First-principles data

- SrLaAgS3 (space group Pnma), (017) surface: r²SCAN surface energy 0.71 J/m2
- monoclinic C1 Re2 Si2 Th2(2 0 -1) (space group C2/m): RPBE adsorption energy of H by RPBE -0.526 eV
- monoclinic Na4CoO3 (sodium cobalt oxide) (space group Cc): HSE calculated band gap 2.79 eV
- monoclinic In1 Sb1 Se1 (space group Pm): r²SCAN density 4.99 g/cm³, energy above competing phases 8 meV/atom, cohesive energy 2.94 eV/atom
- orthorhombic Ta-Sn compound TaSn2(0 0 1) (space group Fddd): DFT-LDA work function 4.47 eV
- rhombohedral As2 Se1 Te2(0001) (space group R-3m): the study of adsorption in HSE06 (starting from r2SCAN+rVV10's structures) adsorption energy of H by HSE06 1.09 eV
- LiAcS2 (space group P21/c): G₀W₀@r2SCAN calculated band gap by G0W0 3.66 eV
- monoclinic Ba2VS4 (barium vanadium sulfide) (space group P2_1/m): r2SCAN+rVV10 (remark: the magnetic order is undecided) net magnetic moment 0.14 μB/atom